Calculated properties

When substitutional selenium (Se(Si)) in c-Si (charge +1, 1 unpaired electron, no free-carrier scattering, 1e20 defects/cm³) is calculated with PBEsol (partly with r2SCAN force constants) + T-matrix and Boltzmann transport (remark: the same calculation in r2SCAN missed its lab check on dopants that give free carriers; leaves out scattering by the defect's spin or reorientation; from a small supercell, whose images affect the defect strongly), the average inverse relaxation time for phonon-defect scattering at 1 THz is 0.32 ns⁻¹, the average inverse relaxation time for phonon-defect scattering at 1.5 THz is 2.0 ns⁻¹, the average inverse relaxation time for phonon-defect scattering at 2 THz is 11 ns⁻¹, the average inverse relaxation time for phonon-defect scattering at 3 THz is 190 ns⁻¹, the average inverse relaxation time for phonon-defect scattering at 4 THz is 92 ns⁻¹ and the average inverse relaxation time for phonon-defect scattering at 6 THz is 110 ns⁻¹.

When tantalum-site ruthenium (Ru(Ta)) in B-Ta2O5 is calculated with DD-RSH-CAM (remark: less sure for a partly filled d or f shell), the transition level (3+/+) above E_v is 1.22 eV, the transition level (3+/+) below E_c is 4.44 eV, the donor level (+/0) above E_v is 1.68 eV, the donor ionization energy (+/0) is 3.98 eV, the acceptor ionization energy (0/−) is 2.81 eV and the acceptor level (0/−) below E_c is 2.84 eV.

When Au on Si's site in β-Si3N4 (P63/m) (charge -3, Au relaxed off the site, no free-carrier scattering, 1e20 defects/cm³, averaged over directions) is calculated with PBEsol (partly with r2SCAN force constants) + T-matrix and Boltzmann transport (remark: the same calculation in r2SCAN missed its lab check on dopants that give free carriers; the defect's scattering is probably a little low; this method makes the pure crystal's conductivity far too high), the κ_lat(200 K) is 40.6 W/(m K), the κ_lat(400 K) is 30.6 W/(m K) and the κ_lat(600 K) is 25.0 W/(m K).

When the reaction Mo(CO)6 → Mo(CO)5* + CO at a full inhibitor layer of 1,3-dimethylimidazol-2-ylidene (bound by IMe → IMe*; 0.9 per nm²) on amorphous Al2O3 with 7.2 OH per nm² (1.11 nm² cell, gas at 10 Pa) is calculated with transition-state theory on ωB97M-V//r2SCAN+rVV10 (remark: not checked against measurements; one patch of a glass that a learned potential made; the slab has a lower form; with estimated vibrations), the lg(r_net / s⁻¹) per site, competing pathways excluded, T = 150 °C is -3.4, the lg(r_net / s⁻¹) per site, competing pathways excluded, T = 250 °C is -2.7 and the lg(r_net / s⁻¹) per site, competing pathways excluded, T = 350 °C is -2.3.

When a top Cu atom (originally bonded to 1 O) carrying 1 OCH3 (the surface has 1 H on its O atoms) on clean Cu2O(111) surface (1.24 nm² cell) is calculated with r2SCAN+rVV10 (remark: its electronic state is in doubt), the atomic charge of Cu from Bader analysis is 0.59 e, the summed ligand Bader charge is -0.59 e, the Δz of the Cu atom (positive outward) is 0.07 Å, the shortest surface bond of the Cu atom is 1.83 Å and the residual coordination number of the Cu atom to the surface is 1.

When an O atom (bonded to 1 In and 3 Zn at 1.97 to 2.14 Å) in amorphous In-Ga-Zn-O (In:Ga:Zn = 4:1:1) (defect-free, quenched sample 1) is calculated with LAK on r2SCAN geometries (remark: such values missed their lab check; a learned potential made the glass), the ¹⁷O quadrupole coupling constant (C_Q) is 1.83 MHz.

When a free-standing 0.77 nm thick (100) film of Ir (Fm-3m) (4 atomic layers, with 6.7 O atoms/nm² adsorbed in an ordered layer on the top face, 300 K, current along [001]) is calculated with PBEsol + non-self-consistent spin-orbit coupling on rescaled r2SCAN geometries (remark: not checked against measurements), the G_ball/W (ΔE_F = -0.2 eV) is 13.3 G₀/nm, the G_ball/W (ΔE_F = -0.1 eV) is 12.4 G₀/nm, the G_ball/W (ΔE_F = +0.1 eV) is 12.5 G₀/nm and the G_ball/W (ΔE_F = +0.2 eV) is 11.9 G₀/nm.

We ran RPBE on rescaled r2SCAN geometries (VASP) on P substituting for Ag at an intrinsic stacking fault (ISF) on (111) in Ag (Fm-3m, #225) (remark: not checked against measurements) and found that its E_seg at the site nearest the fault plane, negative for binding is -0.022 eV.

We ran LAK on Zr5Al4 (P6_3/mcm, #193) (r2SCAN structure) and found that its ballistic-limit conductance per cross-sectional area, current crossing the (0001) plane is 0.507 ×10¹⁵ S/m², its ballistic-limit conductance per cross-sectional area, current crossing the (10-10) plane is 0.272 ×10¹⁵ S/m², its ballistic-limit conductance per cross-sectional area, current crossing the (11-20) plane is 0.270 ×10¹⁵ S/m² and its ballistic-limit conductance per cross-sectional area, current crossing the (10-11) plane is 0.461 ×10¹⁵ S/m².

We ran DLPNO-CCSD(T)/CBS//B3LYP-D4 plus ωB97M-V/SMD solvation on the aqueous cleavage of the Si-H bond of Si(OH)2F-H by OH⁻ (3 further explicit waters, etchant at 1 mol/L, associative path) (remark: this method missed its lab check; the change with temperature is unreliable) and found that its common logarithm of the transition-state theory (TST) rate per bond per second in 1 molar etchant at 80 °C is 5.0.

We ran ωB97M-V//ωB97X-D3(BJ) on the gas-phase bond fission of ZrCl4(AsH3) yielding ZrCl3(AsH3) + Cl (remark: not checked against measurements) and found that its bond strength (BDE, 0 K) is 4.70 eV.

When an ordered monolayer of the thiol C8H18S (R-SH → RS* + H*, R = octyl, H* on a surface anion) on bare AlN(10-10) (3.24 molecules per nm², 1 per cell) is calculated with BEEF-vdW on rev-vdW-DF2 geometries (remark: not checked against measurements), the grafting energy per molecule from the vapour onto the ungrafted surface (favourable when negative) is -3.35 eV.

When an atomic C adlayer on the Si-terminated ZrSi2(021) surface (c < a < b) (0.92 nm² cell) is calculated with rev-vdW-DF2 (remark: the surface itself rearranges), the work function at an adsorbate density of 8.7 nm⁻² is 4.53 eV, the mean net charge per adsorbate from Bader analysis, coverage 8.7 per nm² is -2.32 e, the work function at an adsorbate density of 10.9 nm⁻² is 4.41 eV, the mean net charge per adsorbate from Bader analysis, coverage 10.9 per nm² is -2.34 e, the work function at an adsorbate density of 12.0 nm⁻² is 4.78 eV and the mean net charge per adsorbate from Bader analysis, coverage 12.0 per nm² is -2.29 e.

When nitrogen-site arsenic (As(N)) in c-BN (neutral) is calculated with HSE06 (partly with r2SCAN force constants) + T-matrix and Boltzmann transport (remark: the same calculation in r2SCAN missed its lab check), the critical defect concentration for a 10% drop in κ_L at 300 K is 2.7e+18 per cm³ and the critical defect concentration for a 50% drop in κ_L at 300 K is 5.5e+19 per cm³.

We ran PBEsol ΔSCF on r2SCAN+rVV10 geometries on an Al atom (bonded to O and 2 C, and to N of the surface) of intact adsorbed AlMe2(OiPr) on bare TiN(100) (coverage 0.86 per nm²) (remark: its lab check passed, but had no case like this; its calibration, in a metal, may not carry over; the hole is probably overscreened in this small cell) and found that its Fermi-referenced Al 2p3/2 XPS binding energy calibrated to a single measured peak is 73.63 eV.

When the reaction 1/2 O2(g) → O(surface) on O-adsorbed Cu(111) (θ = 1.5 O/nm², initially adsorbate-free surface) (0.66 nm² cell) is calculated with r2SCAN+rVV10 (remark: this method missed its lab check), the ΔE_r averaged over coverage from 0 to this value is -1.88 eV.